compound & symmetry & method & result \\
\hline
Fe1 La1 P2 Ru1 & I-4m2 & DFT (r2SCAN) & V$_{zz}$ at the La nucleus -5.57 ×10²¹ V/m²; La quadrupolar asymmetry parameter η$_{Q}$ 0.03; size of the La NMR quadrupolar coupling C$_{Q}$ 27.8 MHz; highest-frequency La NQR line 5.95 MHz; V$_{zz}$ at the Fe nucleus 0.92 ×10²¹ V/m²; Fe quadrupolar asymmetry parameter η$_{Q}$ 0.08 \\
S3 Sr1 Y2 & Immm & DFT (r2SCAN) & V$_{zz}$ at the Sr nucleus -2.92 ×10²¹ V/m²; Sr quadrupolar asymmetry parameter η$_{Q}$ 0.50; size of the Sr NMR quadrupolar coupling C$_{Q}$ 21.6 MHz; highest-frequency Sr NQR line 3.52 MHz; V$_{zz}$ at the Y nucleus 2.77 ×10²¹ V/m²; Y quadrupolar asymmetry parameter η$_{Q}$ 0.01 \\
Co1 P4 Ru1 & P2/m & DFT (r2SCAN) & V$_{zz}$ at the Co nucleus -1.56 ×10²¹ V/m²; Co quadrupolar asymmetry parameter η$_{Q}$ 0.85; size of the Co NMR quadrupolar coupling C$_{Q}$ 15.8 MHz; highest-frequency Co NQR line 3.13 MHz; V$_{zz}$ at the Ru nucleus 17.2 ×10²¹ V/m²; Ru quadrupolar asymmetry parameter η$_{Q}$ 0.91 \\
dirubidium carbonate & P2$_{1}$/c & DFT (r2SCAN) & V$_{zz}$ at the C nucleus 3.06 ×10²¹ V/m²; C quadrupolar asymmetry parameter η$_{Q}$ 0.03 \\